First-principles data

titanium aluminum nitride (TiAlN2) [#141], migration of the I interstitial, I sitting on an N site, N displaced, lowest-diffusivity direction, parallel to [001]; PBEsol + harmonic transition-state theory on rescaled r2SCAN geometries and vibrations (remark: not checked against measurements; the small cell strains the interstitial, raising its energy; the small cell strains the saddle, raising its energy; one saddle of the network is mostly a move of host atoms, with an assumed prefactor; a lower path may have been missed; most of the impurity would be trapped at vacancies, so a measured diffusivity would be lower; reaching this path from the most stable site may cost more); log10 of the diffusion coefficient in m²/s at 100 °C -62.2; log10 of the diffusion coefficient in m²/s at 400 °C -37.5; log10 of the diffusion coefficient in m²/s at 800 °C -26.1; apparent activation energy of the diffusion coefficient at 400 °C 4.09 eV; base-10 logarithm of the Arrhenius prefactor for diffusion in m²/s at 400 °C -6.8
titanium disilicide [#70], migration of the P interstitial, in its equilibrium configuration P kicks out a host Si and occupies its site, along the fastest diffusion direction [100], axes chosen with a shortest and c longest; PBEsol + harmonic transition-state theory on rescaled r2SCAN geometries and vibrations (remark: not checked against measurements; the lowest interstitial has a host atom off its site, which may take a high barrier to reach; in the undisturbed crystal it would dissolve less, bind to vacancies more strongly and perhaps move faster; one saddle of the network is mostly a move of host atoms, with an assumed prefactor; an unconverged hop may be higher; most of the impurity would be trapped at vacancies, so a measured diffusivity would be lower); log10 of the diffusion coefficient in m²/s at 100 °C -12.9; log10 of the diffusion coefficient in m²/s at 400 °C -10.7; log10 of the diffusion coefficient in m²/s at 800 °C -9.9; apparent activation energy of the diffusion coefficient at 400 °C 0.34 eV
dititanium nitride [#136], migration of the Br interstitial, ∥ [001], fastest axis; r2SCAN + harmonic transition-state theory (remark: not checked against measurements; the small cell strains the saddle, raising its energy; one saddle of the network is mostly a move of host atoms, with an assumed prefactor; rough, as the barrier is comparable to kT); log10 of the diffusion coefficient in m²/s at 100 °C -8.6; log10 of the diffusion coefficient in m²/s at 400 °C -8.1; log10 of the diffusion coefficient in m²/s at 800 °C -7.9; apparent activation energy of the diffusion coefficient at 400 °C 0.08 eV; base-10 logarithm of the Arrhenius prefactor for diffusion in m²/s at 400 °C -7.5
Ti2CN [#141], migration of the H interstitial, parallel to [001] (direction of maximum diffusivity), quantum tunneling not included; PBEsol + harmonic transition-state theory on rescaled r2SCAN geometries and vibrations (remark: not checked against measurements; most of the impurity would be trapped at vacancies, so a measured diffusivity would be lower); log10 of the diffusion coefficient in m²/s at 100 °C -11.1; apparent activation energy of the diffusion coefficient at 400 °C 0.34 eV
VSi2 [P6222], P migration by the interstitial mechanism, on the way P takes a site of Si and pushes that atom out, in the slowest direction, within the (001) plane; PBEsol + harmonic transition-state theory on rescaled r2SCAN geometries and vibrations (remark: not checked against measurements; one saddle of the network is mostly a move of host atoms, with an assumed prefactor; a lower path may have been missed; most of the impurity would be trapped at vacancies, so a measured diffusivity would be lower); log10 of the diffusion coefficient in m²/s at 100 °C -24.3; log10 of the diffusion coefficient in m²/s at 400 °C -16.2; log10 of the diffusion coefficient in m²/s at 800 °C -12.5; apparent activation energy of the diffusion coefficient at 400 °C 1.33 eV; base-10 logarithm of the Arrhenius prefactor for diffusion in m²/s at 400 °C -6.2
single C atom inserted into amorphous W4N, averaged over cells, tunneling neglected; PBEsol + harmonic transition-state theory on rescaled r2SCAN geometries and vibrations (remark: not checked against measurements; the glass itself settled at a site, which makes this unsure; a cell of the glass isn't fully settled; the settled glass's own saddles weren't calculated, which makes the barrier unsure; a most stable site has a host atom moved to another place, and a lower one may have been missed; for H in metallic glasses such barriers are mostly above the measured ones; a learned potential made the glass; may be off by several orders of magnitude); log10 of the diffusion coefficient in m²/s at 25 °C -48.3; log10 of the diffusion coefficient in m²/s at 100 °C -39.9; log10 of the diffusion coefficient in m²/s at 400 °C -25.0
Nb4N3 [I4/mmm], B migration by the interstitial mechanism, on the way B takes a site of N and pushes that atom out, in the fastest direction, within the (001) plane; PBEsol + harmonic transition-state theory on rescaled r2SCAN geometries and vibrations (remark: not checked against measurements; a lower path may have been missed); log10 of the diffusion coefficient in m²/s at 100 °C -68.9; log10 of the diffusion coefficient in m²/s at 400 °C -40.5; log10 of the diffusion coefficient in m²/s at 800 °C -27.3; apparent activation energy of the diffusion coefficient at 400 °C 4.72 eV; base-10 logarithm of the Arrhenius prefactor for diffusion in m²/s at 400 °C -5.1
hafnium [#194], migration of the B interstitial, slowest direction, parallel to [001]; PBEsol + harmonic transition-state theory on rescaled r2SCAN geometries and vibrations (remark: the same calculation in r2SCAN missed its lab check on diffusivities); log10 of the diffusion coefficient in m²/s at 100 °C -32.5; log10 of the diffusion coefficient in m²/s at 400 °C -20.6; log10 of the diffusion coefficient in m²/s at 800 °C -15.0; apparent activation energy of the diffusion coefficient at 400 °C 1.99 eV; base-10 logarithm of the Arrhenius prefactor for diffusion in m²/s at 400 °C -5.7
intermetallic Ru2Al3 [#139], migration of the C interstitial, ∥ [001], fastest axis; PBEsol + harmonic transition-state theory on rescaled r2SCAN geometries and vibrations (remark: not checked against measurements); log10 of the diffusion coefficient in m²/s at 100 °C -31.2; log10 of the diffusion coefficient in m²/s at 400 °C -19.7; log10 of the diffusion coefficient in m²/s at 800 °C -14.4; apparent activation energy of the diffusion coefficient at 400 °C 1.90 eV; base-10 logarithm of the Arrhenius prefactor for diffusion in m²/s at 400 °C -5.5
single F atom inserted into amorphous Ru72B28, averaged over cells, tunneling neglected; RPBE + harmonic transition-state theory on rescaled r2SCAN geometries and vibrations (remark: not checked against measurements; a most stable site has a host atom moved to another place, and a lower one may have been missed; a site's energy may be too low, if the glass itself settled; for H in metallic glasses such barriers are mostly above the measured ones; a learned potential made the glass; may be off by several orders of magnitude); log10 of the diffusion coefficient in m²/s at 25 °C -43.0; log10 of the diffusion coefficient in m²/s at 100 °C -35.7; log10 of the diffusion coefficient in m²/s at 400 °C -22.9
titanium monosilicide [#62], migration of the P interstitial, slowest direction, parallel to [001]; RPBE + harmonic transition-state theory on rescaled r2SCAN geometries and vibrations (remark: not checked against measurements; most of the impurity would be trapped at vacancies, so a measured diffusivity would be lower); log10 of the diffusion coefficient in m²/s at 100 °C -34.1; log10 of the diffusion coefficient in m²/s at 400 °C -21.6; log10 of the diffusion coefficient in m²/s at 800 °C -15.9; apparent activation energy of the diffusion coefficient at 400 °C 2.07 eV; base-10 logarithm of the Arrhenius prefactor for diffusion in m²/s at 400 °C -6.2
RhAl [Pm-3m], Br migration by the interstitial mechanism; PBEsol + harmonic transition-state theory on rescaled r2SCAN geometries and vibrations (remark: not checked against measurements; the small cell strains the interstitial, raising its energy; the small cell strains the saddle, raising its energy; most of the impurity would be trapped at vacancies, so a measured diffusivity would be lower); log10 of the diffusion coefficient in m²/s at 100 °C -16.5; log10 of the diffusion coefficient in m²/s at 400 °C -12.3; log10 of the diffusion coefficient in m²/s at 800 °C -10.4; apparent activation energy of the diffusion coefficient at 400 °C 0.69 eV; base-10 logarithm of the Arrhenius prefactor for diffusion in m²/s at 400 °C -7.2